Simulation summary

MgZn2Cd3O6 [C2]; SevenNet-0+D3(BJ) (machine-learned potential); bulk modulus K: 115 GPa
In-Ga-Al compound InGaAl6 [Immm, #71]; PET-OMat-S (machine-learned potential); bulk modulus K: 60 GPa
AlIn6P5As2 [R3m, #160]; GFN1-xTB (tight binding); bulk modulus K: 63 GPa
SnZn2SiN4 [Pc, #7]; PET-OMat-S (machine-learned potential); bulk modulus K: 156 GPa